crystal & symmetry & theory & result \\
\hline
rhombohedral Tl$_{3}$MnIn$_{3}$Cl$_{8}$ & R$\bar{3}$m & r²SCAN+U+rVV10 & d$_{NN}$(Mn–Cl) 2.57 angstrom; d$_{NN}$(In–Cl) 3.12 angstrom; d$_{NN}$(Tl–Cl) 3.14 angstrom \\
tetragonal Sr$_{2}$Pt$_{3}$CuSb$_{4}$ & P$\bar{4}$m2 & r2SCAN & d$_{NN}$(Pt–Sb) 2.65 angstrom; d$_{NN}$(Cu–Sb) 2.70 angstrom; d$_{NN}$(Sr–Pt) 3.47 angstrom \\
tetragonal Zr$_{3}$PdZn$_{2}$ & P4mm & r2SCAN & d$_{NN}$(Pd–Zn) 2.72 angstrom; d$_{NN}$(Zr–Pd) 2.84 angstrom; d$_{NN}$(Zr–Zn) 2.88 angstrom \\
tetragonal Y$_{5}$Ir$_{4}$Sn & P4/mmm & r2SCAN & d$_{NN}$(Y–Ir) 2.92 angstrom; closest Sn–Sn contact distance 3.36 angstrom \\
EuNiAtO6 & P312 & r²SCAN+U & d$_{NN}$(At–O) 2.00 angstrom; d$_{NN}$(Ni–O) 2.05 angstrom; d$_{NN}$(Eu–O) 2.36 angstrom \\
BeIBr & Ima2 & r²SCAN+rVV10 & d$_{NN}$(Be–Br) 2.19 angstrom; d$_{NN}$(Be–I) 2.42 angstrom \\
monoclinic C$_{13}$H$_{14}$BrNO & P2$_{1}$ & r²SCAN+rVV10 & d$_{NN}$(C–H) 1.08 angstrom; d$_{NN}$(C–O) 1.22 angstrom; closest C–C contact distance 1.33 angstrom; d$_{NN}$(C–N) 1.37 angstrom; d$_{NN}$(C–Br) 1.90 angstrom \\
monoclinic bismuth metasilicate & C2/c & r2SCAN & d$_{NN}$(Si–O) 1.62 angstrom; d$_{NN}$(Bi–O) 2.21 angstrom \\
tetragonal V$_{15}$MoFe$_{4}$ & P4/mmm & r2SCAN & closest V–V contact distance 2.54 angstrom; d$_{NN}$(V–Fe) 2.55 angstrom; d$_{NN}$(V–Mo) 2.59 angstrom \\
W2CrMn5B2 & P4/mbm & r2SCAN & d$_{NN}$(Mn–B) 2.11 angstrom; d$_{NN}$(Cr–Mn) 2.45 angstrom; d$_{NN}$(W–B) 2.49 angstrom \\
monoclinic Na$_{4}$CuAuP$_{2}$ & C2/m & r2SCAN & d$_{NN}$(Cu–P) 2.23 angstrom; d$_{NN}$(Au–P) 2.40 angstrom; d$_{NN}$(Na–P) 2.94 angstrom \\
monoclinic Tl(NH$_{3}$)$_{2}$Cl & C2/c & r²SCAN+rVV10 & d$_{NN}$(N–H) 1.01 angstrom; d$_{NN}$(H–Cl) 2.44 angstrom; d$_{NN}$(Tl–N) 2.58 angstrom \\
rhombohedral Ni$_{3}$Cu$_{2}$ & R$\bar{3}$m & r2SCAN & closest Ni–Ni contact distance 2.45 angstrom; closest Cu–Cu contact distance 2.48 angstrom \\
rhombohedral Ti$_{3}$Mo$_{3}$Ga$_{2}$ & R32 & r2SCAN & d$_{NN}$(Ti–Mo) 2.49 angstrom; d$_{NN}$(Ti–Ga) 2.73 angstrom \\
CaYb2O4 & Pnma & r2SCAN & d$_{NN}$(Yb–O) 2.14 angstrom; d$_{NN}$(Ca–O) 2.47 angstrom \\
Ag2Mg3I8 & C2/m & r²SCAN+rVV10 & d$_{NN}$(Ag–I) 2.74 angstrom; d$_{NN}$(Mg–I) 2.90 angstrom \\
orthorhombic Zr$_{6}$TaRh$_{5}$ & Immm & r2SCAN & d$_{NN}$(Zr–Rh) 2.82 angstrom; d$_{NN}$(Zr–Ta) 2.87 angstrom \\
rhombohedral Th$_{3}$Pd$_{4}$ & R$\bar{3}$ & r2SCAN & closest Pd–Pd contact distance 2.88 angstrom; d$_{NN}$(Th–Pd) 2.88 angstrom \\
orthorhombic Ba$_{2}$Sn$_{3}$Ge & Pmm2 & r2SCAN & d$_{NN}$(Sn–Ge) 2.75 angstrom; closest Sn–Sn contact distance 2.87 angstrom; d$_{NN}$(Ba–Ge) 3.65 angstrom; d$_{NN}$(Ba–Sn) 3.70 angstrom \\
rhombohedral Ni$_{2}$RhSi$_{4}$ & R$\bar{3}$m & r2SCAN & d$_{NN}$(Ni–Si) 2.27 angstrom; d$_{NN}$(Rh–Si) 2.49 angstrom \\
monoclinic CrNb$_{2}$Se$_{2}$S$_{4}$ & Pm & r²SCAN+rVV10 & d$_{NN}$(Cr–Se) 2.47 angstrom; d$_{NN}$(Nb–S) 2.47 angstrom \\
tetragonal Ti$_{5}$MoGa$_{2}$ & P$\bar{4}$m2 & r2SCAN & d$_{NN}$(Ti–Mo) 2.50 angstrom; closest Ti–Ti contact distance 2.52 angstrom; d$_{NN}$(Ti–Ga) 2.76 angstrom \\
BaGeO2S & Cmcm & r2SCAN & d$_{NN}$(Ge–O) 1.87 angstrom; d$_{NN}$(Ge–S) 2.22 angstrom; d$_{NN}$(Ba–O) 2.85 angstrom \\
monoclinic Na$_{3}$(NH)(NH$_{2}$) & Pm & r2SCAN & d$_{NN}$(N–H) 1.02 angstrom; d$_{NN}$(Na–N) 2.29 angstrom \\